{"compound": "m-Hf₀.₅Zr₀.₅O₂ (1̄11) slab in vacuum (P21/c, 5 cation layers)", "system": "alternating Hf/Zr planes, 4 extra O in peroxide form per face per 44 Å² cell", "method": "r2SCAN+rVV10", "remark": "not checked against measurements", "effective coordination number (ECN) in cation layer 1, counting from the face with higher E_vac": 7.5, "effective coordination number (ECN) in cation layer 2, counting from the face with higher E_vac": 6.8, "effective coordination number (ECN) in cation layer 3, counting from the face with higher E_vac": 6.8, "effective coordination number (ECN) in cation layer 4, counting from the face with higher E_vac": 6.8, "effective coordination number (ECN) in cation layer 5, counting from the face with higher E_vac": 7.5}
{"compound": "m-HfO₂ (100) slab in vacuum (P21/c, 6 cation layers)", "system": "+1.5% in-plane biaxial strain, unpassivated", "method": "r2SCAN+rVV10", "remark": "not checked against measurements", "ECoN in cation layer 1 from the surface (mean of both sides)": 5.1, "ECoN in cation layer 2 from the surface (mean of both sides)": 6.6, "ECoN in cation layer 3 from the surface (mean of both sides)": 6.7}
{"compound": "a free-standing (010) film of 8 cation layers cut from antipolar orthorhombic (Pbca) ZrO2", "system": "indexed on a 10.1 × 5.3 × 5.1 Å cell, bare", "method": "r2SCAN+rVV10", "remark": "not checked against measurements", "ECoN in cation layer 1 from the surface (mean of both sides)": 5.2, "ECoN in cation layer 2 from the surface (mean of both sides)": 6.7, "ECoN in cation layer 3 from the surface (mean of both sides)": 6.9, "ECoN in cation layer 4 from the surface (mean of both sides)": 6.8}